First-principles data

| crystal | space group | functional | remark | formation energy referenced to the P4mm phases of IrPdNi2Si2 and IrPdCo2Si2 [meV per atom] |
|---|---|---|---|---|
| Co1 Ir1 Ni1 Pd1 Si2 | Pmm2, #25 | PBEsol+SOC | doubtful: it includes the strain energy of another functional's geometry | -0.266 |